Calculated properties

We ran HSE06-D3(BJ)//r2SCAN+rVV10 on the etch step (*O)3Si(OCH3) + H2O(g) → (*O)3Si(OH) + CH3OH(g) (H2O replacing OCH3) on α-cristobalite SiO2(101) with 4.9 OCH3 per nm² (simulation box with 1.63 nm² in-plane area) (remark: r2SCAN+rVV10 missed its lab check on barriers) and found that its activation energy E_a with respect to the adsorbed reactant state is 1.56 eV, its E_TS (relative to separated reactants) is 1.14 eV and its reverse activation energy relative to the adsorbed products is 1.36 eV. When the etch step (*Ge)SiBr3 + H2O(g) → *GeH + SiBr3(OH)(g) (H2O breaking the last Si-Ge back bond) on Ge(111), with one H on each top Ge atom (1.25 nm² cell) is calculated with HSE06-D3(BJ)//r2SCAN+rVV10 (remark: r2SCAN+rVV10 missed its lab check on barriers), the activation energy E_a with respect to the adsorbed reactant state is 1.83 eV, the E_TS (relative to separated reactants) is 1.63 eV, the reverse activation energy relative to the adsorbed products is 2.05 eV and the max(E_later − E_earlier) over all pairs of states on the reaction pathway, desorption included is 1.83 eV. We ran rev-vdW-DF2//r2SCAN+rVV10 on the etch step (*N)2(*NH)SiH + HF(g) → (*N)2(*NH)SiF + H2(g) (HF replacing H) on β-Si3N4(0001) surface with 6.0 NH2 groups and 6.0 NH groups per nm² (simulation box with 1.50 nm² in-plane area) (remark: r2SCAN+rVV10 missed its lab check on barriers) and found that its activation energy E_a with respect to the adsorbed reactant state is 1.74 eV. When the reaction O-H* + O-Sn(NMe2)3* → (O)2Sn(NMe2)2* + HNMe2 (later ligand exchange; following O-H* + Sn(NMe2)4 → O-Sn(NMe2)3* + HNMe2; the grafted Sn is bonded to one O of the surface) on OH- and H-passivated Si(100)-2×1 with one of each per dimer, lined up on opposite sides of the dimer row (simulation box cross-sectional area: 1.18 nm2) is calculated with HSE06-D3(BJ)//r2SCAN+rVV10 with a CCSD(T) cluster correction (remark: r2SCAN+rVV10 missed its lab check on barriers; may be largely strain), the E_a is 0.36 eV, the reverse activation energy relative to the adsorbed products is 0.63 eV and the overall barrier E_b (biggest climb from any state to a downstream state, up to and including desorption) is 0.53 eV.